Simulation summary

1. Ru (P63/mmc), free-standing 0.68 nm thick (11-20) film, 5 atomic layers, with 5 Cl atoms/nm² adsorbed in an ordered layer on the top face: PBEsol on rescaled r2SCAN geometries (remark: functionals differ widely on its moments) largest atomic magnetic moment 0.00 μB
2. HfSi2 (hafnium disilicide) (No. 63), free-standing [001] NW (diameter 0.82 nm), 12-atom Hf4Si8 repeat unit: RPBE on rescaled r2SCAN geometries (remark: functionals differ widely on its moments; another spin state competes) largest atomic magnetic moment 0.31 μB, lowest atomic magnetic moment (negative if opposed to the largest) -0.01 μB, net sum of the atomic magnetic moments (per 12-atom cell) 0.32 μB